* amorphous In-Ga-Zn-O (In:Ga:Zn = 1:1:2), Zn atom (bonded to 4 O; to 5 O without the defect; 2.50 Å from the defect) at an O vacancy (charge +2; the missing O was bonded to 2 Ga and 1 Zn; nearest metals Zn at 1.9 Å, Ga at 2.2 Å, Zn at 2.5 Å, Zn at 2.6 Å and Ga at 2.9 Å): r²SCAN (remark: such values missed their lab check; a learned potential made the glass; includes a lasting rearrangement of the glass) ⁶⁷Zn NMR quadrupolar coupling parameter C_Q 35.4 MHz, quadrupolar asymmetry parameter η<sub>Q</sub> 0.35
* amorphous In-Zn oxide (In:Zn = 1:3), Zn atom (bonded to 4 O; 3.52 Å from the defect) at an O vacancy holding one H (charge -1; as H on metal; the missing O was bonded to 1 In and 3 Zn; nearest metals Zn at 1.5 Å, Zn at 1.8 Å, In at 2.0 Å, Zn at 2.5 Å and Zn at 3.1 Å): r²SCAN (remark: such values missed their lab check; a learned potential made the glass; it may ionize in a larger cell; metals trap two of the electrons, and in HSE06 such forms are almost never as stable as charge +1) ⁶⁷Zn NMR quadrupolar coupling parameter C_Q 46.1 MHz, quadrupolar asymmetry parameter η<sub>Q</sub> 0.09
* amorphous InGaZnO<sub>4</sub> with a low mass density of 5.53 g cm⁻³, Zn atom (bonded to 5 O; 3.06 Å from the defect) at interstitial H (charge -1; as a hydroxyl; nearest metals Zn at 2.3 Å, Zn at 2.4 Å, Ga at 3.0 Å, In at 3.0 Å and Zn at 3.0 Å): LAK on r2SCAN geometries (remark: such values missed their lab check; a learned potential made the glass; metals trap two of the electrons, and in HSE06 such forms are almost never as stable as charge +1; includes a lasting rearrangement of the glass) ⁶⁷Zn NMR quadrupolar coupling parameter C_Q -26.6 MHz
* amorphous In-Ga-Zn-O (In:Ga:Zn = 5:1:3), Zn atom (bonded to 5 O; 3.30 Å from the defect) at interstitial H (charge +1; as a hydroxyl; nearest metals Zn at 2.3 Å, In at 2.6 Å, In at 2.7 Å, In at 2.7 Å and Zn at 3.0 Å): r²SCAN (remark: such values missed their lab check; a learned potential made the glass) ⁶⁷Zn NMR quadrupolar coupling parameter C_Q 16.7 MHz, quadrupolar asymmetry parameter η<sub>Q</sub> 0.66
* amorphous Ga-Zn oxide (Ga:Zn = 1:5), Zn atom (bonded to 4 O at 1.90 to 2.30 Å), defect-free, quenched sample 1: HSE06 on r2SCAN geometries (remark: such values missed their lab check; a learned potential made the glass) ⁶⁷Zn NMR quadrupolar coupling parameter C_Q 33.1 MHz
* amorphous In-Zn-O with In:Zn = 1:2, Zn atom (bonded to 4 O; 3.16 Å from the defect) at interstitial H (charge +1; as a hydroxyl; nearest metals Zn at 2.3 Å, In at 2.6 Å, In at 2.8 Å, In at 2.9 Å and Zn at 3.2 Å): LAK on r2SCAN geometries (remark: such values missed their lab check; a learned potential made the glass) ⁶⁷Zn NMR quadrupolar coupling parameter C_Q 21.1 MHz
* amorphous In-Ga-Zn-O (In:Ga:Zn = 1:2:1), Zn atom (neighbours O at 1.94, 1.97, 2.15 and 2.43 Å; H at 1.66 Å; nearest metal Zn at 2.97 Å; 1.66 Å from the defect) at an O vacancy holding one H (charge -1; as H on metal; the missing O was bonded to 1 In, 1 Ga and 1 Zn; nearest metals In at 2.0 Å, Zn at 2.1 Å, Ga at 2.6 Å, Ga at 3.2 Å and Zn at 3.5 Å): LAK on r2SCAN geometries (remark: such values missed their lab check; a learned potential made the glass; metals trap two of the electrons, and in HSE06 such forms are almost never as stable as charge +1; includes a lasting rearrangement of the glass) ⁶⁷Zn NMR quadrupolar coupling parameter C_Q 17.7 MHz, quadrupolar asymmetry parameter η<sub>Q</sub> 0.76
* amorphous In-Ga-Zn-O (In:Ga:Zn = 1:1:4), Zn atom (bonded to 4 O; 3.86 Å from the defect) at an O vacancy (charge 0; the missing O was bonded to 1 Ga and 3 Zn; nearest metals Zn at 1.5 Å, Ga at 1.6 Å, Zn at 2.2 Å, Zn at 2.6 Å and Zn at 2.8 Å): HSE06 on r2SCAN geometries (remark: such values missed their lab check; a learned potential made the glass; includes a lasting rearrangement of the glass) ⁶⁷Zn NMR quadrupolar coupling parameter C_Q 10.9 MHz
* amorphous In-Ga-Zn-O (In:Ga:Zn = 1:3:2), Zn atom (bonded to 5 O; 3.10 Å from the defect) at an O vacancy (charge +2; the missing O was bonded to 1 In, 1 Ga and 1 Zn; nearest metals Zn at 2.4 Å, In at 2.5 Å, Ga at 2.8 Å, Zn at 3.1 Å and Zn at 3.3 Å): LAK on r2SCAN geometries (remark: such values missed their lab check; a learned potential made the glass) ⁶⁷Zn NMR quadrupolar coupling parameter C_Q 24.2 MHz